Simulation summary

Formula & Space group & System & observed & Functional & Remark & Result \\
\hline
BaGe2As2 & P42mc & As monovacancy & - & HSE06 hybrid DFT & - & (0/+1) CTL above the VBM 0.15 eV; donor ionization energy (0/+1) 0.55 eV; acceptor ionization energy (−1/0) 0.29 eV; (−1/0) CTL below the CBM 0.41 eV \\
zinc-blende ZnSe & F-43m & N on Se's site & ZnSe (F-43m): defect level above the valence band = 114 meV (for N, acceptor, LPE and OMCVD-grown, photoluminescence), defect level above the valence band = 110 meV (for N, shallow acceptor) & r2SCAN with HSE06 band edges & - & acceptor ionization energy (−1/0) 0.11 eV; (−1/0) CTL below the CBM 2.31 eV \\
KNaLaNbO5 & P4/nmm & Na monovacancy & - & DD-RSH-CAM & - & (+2/+3) CTL above the VBM 2.09 eV; (+2/+3) CTL below the CBM 4.67 eV \\
In3GaO6 & R-3 & O vacancy, site 18f at 0.02 0.2 0.4 & - & r2SCAN with HSE06 band edges & further charges may be stable & (+1/+2) CTL above the VBM 2.70 eV; (+1/+2) CTL below the CBM 0.29 eV; (0/+1) CTL above the VBM 2.76 eV; donor ionization energy (0/+1) 0.23 eV \\
LiZn(CO3)(OH) & Pmn21 & H self-interstitial & - & HSE06 hybrid DFT & - & (−1/+1) CTL above the VBM 3.83 eV; (−1/+1) CTL below the CBM 2.10 eV \\
RbTmP4O12 & P21/c & H interstitial & - & r2SCAN with HSE06 band edges & 4f levels left out & (−1/+1) CTL above the VBM 4.35 eV; (−1/+1) CTL below the CBM 3.23 eV \\
BaGa2Se4 & Cccm & K-for-Ba substitution & - & r2SCAN+rVV10 with HSE06 band edges & further charges may be stable & acceptor ionization energy (−1/0) 0.34 eV; (−1/0) CTL below the CBM 2.47 eV \\
zinc-blende ZnS & F-43m & Sb-for-S substitution & - & HSE06 hybrid DFT & - & (+1/+2) CTL above the VBM 0.22 eV; (+1/+2) CTL below the CBM 3.15 eV; (0/+1) CTL above the VBM 0.88 eV; donor ionization energy (0/+1) 2.49 eV; acceptor ionization energy (−1/0) 1.51 eV; (−1/0) CTL below the CBM 1.86 eV \\
CdSO4·H2O & P21/c & Li interstitial & - & r2SCAN with HSE06 band edges & further charges may be stable & (0/+1) CTL above the VBM 4.47 eV; donor ionization energy (0/+1) 1.15 eV \\
Si2N2O & Cmc21 & O on N's site & - & r2SCAN meta-GGA & some electrons of O_N(-3) may be the host's own & (−3/−1) CTL above the VBM 5.52 eV \\
ZrSiO4 & I41/amd & La on Zr's site next to Y on Zr's site & - & PBE0 & a lower state of La_Zr–Y_Zr(+1) may be missing & (0/+1) CTL above the VBM 0.57 eV \\
monoclinic ZrO2 & - & pair made of a Mg-for-Zr substitution and a Si-for-Zr substitution & - & PBE0 & the host may rearrange around Mg_Zr–Si_Zr(0) & (−2/0) CTL above the VBM 1.97 eV \\